Within TPSS, a neutral Mg-on-Zn antisite in MgZnO2 in R-3m (32-atom cell, from the pure elements) (remark: doubtful: it includes the strain energy of another functional's geometry) is found to have a defect formation enthalpy ΔHf of -2.92 eV. Neutral In on the As site (In_As) (site 5 of 6) in In5AlAs6 in P1 (24-atom supercell, elemental reference states) was studied in r2SCAN+D3(BJ) (remark: doubtful), where its defect formation enthalpy ΔHf equals 2.39 eV. Within PBE+D3, a neutral Te vacancy (V_Te) (site 1 of 4) in InGa3Te4 in P3m1 (32-atom supercell, elemental reference states) (remark: doubtful: it includes the strain energy of another functional's geometry) is found to have a defect formation enthalpy ΔHf of 1.61 eV. Within r2SCAN+rVV10, a neutral Nb self-interstitial (Nb_i) in NbWTe4 in P-6m2 (24-atom supercell, elemental reference states) (remark: doubtful: it includes the strain energy of another functional's geometry) is found to have a defect formation enthalpy ΔHf of 1.16 eV. A neutral B vacancy (V_B) in AlB2P3 in Cmc21 (72-atom supercell, elemental reference states) was studied in MACE-MPA-0+D3(BJ) (machine-learned potential), where its defect formation enthalpy ΔHf equals 1.85 eV. Within MACE-MPA-0 (machine-learned potential), a neutral Mg-on-Si antisite in CaMgSi in Pnma (24-atom cell, from the pure elements) is found to have a defect formation enthalpy ΔHf of 1.97 eV. Within r2SCAN+D3(BJ), a neutral Ag vacancy (V_Ag) (site 2 of 8) in AuAg2 in Cm (36-atom cell, Au-rich growth conditions) (remark: doubtful: it includes the strain energy of another functional's geometry) is found to have a defect formation enthalpy ΔHf of 0.79 eV. Neutral In on the Sr site (In_Sr) in SrIn2P2 in P63/mmc (30-atom supercell, elemental reference states) was studied in GGA-PBE, where its defect formation enthalpy ΔHf equals 2.93 eV. A neutral Mo-on-S antisite (site 2 of 10) in W4MoS10 in Cm (30-atom cell, from the pure elements) was studied in PET-OMat-S (machine-learned potential) (remark: doubtful: it includes the strain energy of another functional's geometry), where its defect formation enthalpy ΔHf equals 4.91 eV. A neutral N vacancy (V_N) in rock-salt HfN (32-atom cell, Hf-rich growth conditions) was studied in GGA-PBE (remark: doubtful), where its defect formation enthalpy ΔHf equals -0.38 eV. Within PET-MAD-S 1.6+D3(BJ) (machine-learned potential), neutral Se on the S site (Se_S) in WSSe in P-6m2 (24-atom supercell, elemental reference states) is found to have a defect formation enthalpy ΔHf of 0.53 eV. A neutral N interstitial in rock-salt YS in Fm-3m (32-atom cell, Y-rich) was studied in SCAN (remark: doubtful: it includes the strain energy of another functional's geometry), where its defect formation enthalpy ΔHf equals -1.13 eV. Within GGA-PBE, a neutral O vacancy in PbSb2O6-type SrSb2O6 in P-31m (27-atom cell, from the pure elements) (remark: doubtful: it includes the strain energy of another functional's geometry) is found to have a defect formation enthalpy ΔHf of 3.54 eV. Within GGA-PBE, a neutral Cu self-interstitial (Cu_i) in CuP2 in P21/c (24-atom cell, P-rich growth conditions) is found to have a defect formation enthalpy ΔHf of 2.05 eV. Within GGA-PBEsol, a neutral vanadium vacancy (Vac_V) in LiMgVO4 in Cmcm (28-atom supercell, elemental reference states) is found to have a defect formation enthalpy ΔHf of 16.13 eV. Within r²SCAN, a neutral O vacancy (4-fold site) in InMnO3 in P63/mmc (30-atom cell, from the pure elements) (remark: not the ground state; doubtful: it includes the strain energy of another functional's geometry) is found to have a defect formation enthalpy ΔHf of 4.57 eV.